First-principles data

Task: estimate the PET-MAD (a learned potential) result for the Si³⁺–O–Ge pathway for Si migration with germanium in place of Si⁴⁺ in model A of the Si(110)–SiO2 interface (across 1, θ(Si–O–Si) = 125°, strain ε = -6.0%).
Answer: formation energy with the atom's chemical potential taken in crystalline Si 2.64 eV and reaction energy ΔE for the diffusion step 0.522 eV